First-principles data

- CaZn2P2 (P-3m1), +3% biaxial strain in the (10-10) plane, other dimensions held: MACE-MPA-0+D3(BJ) (machine-learned potential) (remark: without LO-TO splitting) highest-frequency Γ mode without LO–TO splitting 276 cm⁻¹
- perovskite-type LaRh3B, uniaxially strained by +2.25% along [001]: MACE-MPA-0 (machine-learned potential) (remark: without LO-TO splitting) highest-frequency Γ mode without LO–TO splitting 430 cm⁻¹
- ZnSiN2 (P3m1), at 3 GPa: PBE (remark: without LO-TO splitting) highest-frequency Γ mode without LO–TO splitting 1001 cm⁻¹
- CaF2-type NiSi2: PBE (remark: without LO-TO splitting) highest-frequency Γ mode without LO–TO splitting 312 cm⁻¹